First-principles data

formula, symmetry, functional, result
Rb2Ac2ZrS6, C2/m, r²SCAN+rVV10, sulfur 3p occupation number per atom 4.8; VBM-referenced center of mass of the occupied S 3p partial DOS -1.20 eV
Mg4RhIrSn2, P-6m2, r²SCAN, tin 5p occupation number per atom 3.4; band center ε_5p − EF of occupied Sn states -3.12 eV
Sr2IrPt3Ge4, P-4m2, r²SCAN, germanium 4p occupation number per atom 3.0; band center ε_4p − EF of occupied Ge states -3.85 eV
Ba2YPuS6, P21/c, r²SCAN+rVV10, barium 5p occupation number per atom 6.0; VBM-referenced center of mass of the occupied Ba 5p partial DOS -11.67 eV; yttrium 4d occupation number per atom 1.9; plutonium 6d occupation number per atom 2.7; plutonium 5f occupation number per atom 5.0; VBM-referenced center of mass of the occupied Pu 5f partial DOS -1.28 eV
SrCa4Se5, C2/m, r²SCAN+rVV10, selenium 4p occupation number per atom 5.4; VBM-referenced center of mass of the occupied Se 4p partial DOS -1.47 eV
Tl4I3F, Immm, r²SCAN+rVV10, thallium 6s occupation number per atom 1.9; VBM-referenced center of mass of the occupied Tl 6s partial DOS -4.17 eV; thallium 6p occupation number per atom 0.7; VBM-referenced center of mass of the occupied Tl 6p partial DOS -2.61 eV; iodine 5p occupation number per atom 5.2; VBM-referenced center of mass of the occupied I 5p partial DOS -1.75 eV
NaNiAl3Cl12, P21/c, r²SCAN+U+rVV10, nickel 3d occupation number per atom 8.3; VBM-referenced center of mass of the occupied Ni 3d partial DOS -2.91 eV; aluminum 3p occupation number per atom 1.5; chlorine 3p occupation number per atom 5.5; VBM-referenced center of mass of the occupied Cl 3p partial DOS -1.55 eV
CdCoPu2O8, Cmmm, r²SCAN+U, cadmium 4d occupation number per atom 9.9; VBM-referenced center of mass of the occupied Cd 4d partial DOS -6.81 eV; cobalt 3d occupation number per atom 7.1; VBM-referenced center of mass of the occupied Co 3d partial DOS -2.84 eV; plutonium 6d occupation number per atom 1.5; VBM-referenced center of mass of the occupied Pu 6d partial DOS -3.82 eV
C8H12O6P2, P21/c, r²SCAN+rVV10, carbon 2p occupation number per atom 3.0; VBM-referenced center of mass of the occupied C 2p partial DOS -4.20 eV; hydrogen 1s occupation number per atom 0.6; VBM-referenced center of mass of the occupied H 1s partial DOS -5.83 eV; phosphorus 3p occupation number per atom 1.3; VBM-referenced center of mass of the occupied P 3p partial DOS -6.24 eV
C7H6BrN5, P-1, r²SCAN+rVV10, bromine 4p occupation number per atom 5.0; VBM-referenced center of mass of the occupied Br 4p partial DOS -2.31 eV
K2Hg3Ta2S8, C2, r²SCAN+rVV10, potassium 3p occupation number per atom 6.0; VBM-referenced center of mass of the occupied K 3p partial DOS -13.14 eV; mercury 5d occupation number per atom 9.9; VBM-referenced center of mass of the occupied Hg 5d partial DOS -6.26 eV; tantalum 5d occupation number per atom 3.6; sulfur 3p occupation number per atom 4.7
C8H6ClNO3, P43, r²SCAN+rVV10, carbon 2p occupation number per atom 2.5; VBM-referenced center of mass of the occupied C 2p partial DOS -4.89 eV; hydrogen 1s occupation number per atom 0.6; VBM-referenced center of mass of the occupied H 1s partial DOS -5.46 eV; oxygen 2p occupation number per atom 4.6; VBM-referenced center of mass of the occupied O 2p partial DOS -3.73 eV
C15H16N2O4, P-1, r²SCAN+rVV10, carbon 2p occupation number per atom 2.7; VBM-referenced center of mass of the occupied C 2p partial DOS -4.74 eV; hydrogen 1s occupation number per atom 0.6; VBM-referenced center of mass of the occupied H 1s partial DOS -5.82 eV; oxygen 2p occupation number per atom 4.7; VBM-referenced center of mass of the occupied O 2p partial DOS -3.49 eV
Ca5LaPd6, Cmmm, r²SCAN, lanthanum 5d occupation number per atom 2.3; band center ε_5d − EF of occupied La states -2.49 eV; lanthanum 4f occupation number per atom 0.2; band center ε_4f − EF of occupied La states -2.44 eV; palladium 4d occupation number per atom 9.6; band center ε_4d − EF of occupied Pd states -2.84 eV
Ba3CaBi2O9, P-3m1, r²SCAN, barium 5p occupation number per atom 5.9; VBM-referenced center of mass of the occupied Ba 5p partial DOS -10.73 eV; bismuth 6s occupation number per atom 0.9; VBM-referenced center of mass of the occupied Bi 6s partial DOS -8.37 eV; bismuth 6p occupation number per atom 1.1; VBM-referenced center of mass of the occupied Bi 6p partial DOS -3.63 eV
Mg4AuIn, Pmmm, r²SCAN, gold 5d occupation number per atom 9.8; band center ε_5d − EF of occupied Au states -4.94 eV; indium 5s occupation number per atom 1.6; band center ε_5s − EF of occupied In states -5.49 eV; indium 5p occupation number per atom 3.4; band center ε_5p − EF of occupied In states -2.16 eV
Sc2ZrNi4Ge2Si2, Immm, r²SCAN, germanium 4s occupation number per atom 1.4; band center ε_4s − EF of occupied Ge states -9.54 eV; germanium 4p occupation number per atom 3.3; band center ε_4p − EF of occupied Ge states -3.68 eV; silicon 3p occupation number per atom 3.2; band center ε_3p − EF of occupied Si states -3.17 eV
Y5MgAg6, Immm, r²SCAN, yttrium 4d occupation number per atom 2.2; band center ε_4d − EF of occupied Y states -1.91 eV; silver 4d occupation number per atom 9.7; band center ε_4d − EF of occupied Ag states -5.22 eV
LaYMg2Ni8, R3m, r²SCAN, lanthanum 5d occupation number per atom 3.1; band center ε_5d − EF of occupied La states -2.65 eV; lanthanum 4f occupation number per atom 0.3; band center ε_4f − EF of occupied La states -1.70 eV; yttrium 4d occupation number per atom 2.7; band center ε_4d − EF of occupied Y states -2.52 eV
Zr3Ag2In4, C2/m, r²SCAN, indium 5p occupation number per atom 2.4; band center ε_5p − EF of occupied In states -2.92 eV
Sr2RhPt3Sn4, P-4m2, r²SCAN, tin 5p occupation number per atom 2.9; band center ε_5p − EF of occupied Sn states -3.28 eV
V6RuIr, Amm2, r²SCAN, vanadium 3d occupation number per atom 3.9; band center ε_3d − EF of occupied V states -1.94 eV; ruthenium 4d occupation number per atom 7.3; band center ε_4d − EF of occupied Ru states -3.40 eV; iridium 5d occupation number per atom 7.8; band center ε_5d − EF of occupied Ir states -4.30 eV
K3Pr2PmO6, C2/m, r²SCAN, potassium 3p occupation number per atom 6.0; VBM-referenced center of mass of the occupied K 3p partial DOS -12.19 eV; praseodymium 5d occupation number per atom 1.3; VBM-referenced center of mass of the occupied Pr 5d partial DOS -1.41 eV; promethium 5d occupation number per atom 1.3; VBM-referenced center of mass of the occupied Pm 5d partial DOS -1.40 eV
Y12Co5Te, Immm, r²SCAN, yttrium 4d occupation number per atom 2.1; band center ε_4d − EF of occupied Y states -1.53 eV; cobalt 3d occupation number per atom 7.9; band center ε_3d − EF of occupied Co states -1.91 eV; tellurium 5s occupation number per atom 1.7; band center ε_5s − EF of occupied Te states -12.55 eV